compound	system	method	remark	quadrupole coupling C_Q of ⁶⁷Zn [MHz]	field-gradient asymmetry η
non-crystalline Ga-Zn oxide of metal composition Ga:Zn = 1:5	Zn atom (bonded to 4 O; 3.91 Å from the defect) at interstitial H (charge -1; as H on metal; nearest metals Zn at 1.6 Å, Zn at 1.7 Å, Zn at 2.4 Å, Zn at 2.4 Å and Zn at 3.0 Å)	r²SCAN	such values missed their lab check; a learned potential made the glass; usually not the lowest form at this charge	26.4	0.87